Simulation summary

α-cristobalite SiO2(101) with 4.9 single silanols per nm², surface O atom (bonded to H and Si, and to Hf of the adsorbate; level with the adsorbate-free surface's top heavy atom) beside the adsorbed product of the step Hf-O-H* + Zr(NMe2)4 → Hf-O-Zr(NMe2)3* + HNMe2 (earlier: HfCl4 binds at O-H and loses Cl as HCl, then H2O replaces the grafted group's Cl with OH, releasing HCl (three times)), coverage 0.61 per nm² by HSE06 ΔSCF on r²SCAN+rVV10 geometries (remark: its lab check passed, but had no case like this; the product may have lower forms) -> BE(O 1s) relative to E_vac of the surface prior to adsorption (single-line experimental calibration) 539.44 eV, O 1s chemical shift referenced to the substrate's own O 1s line 1.49 eV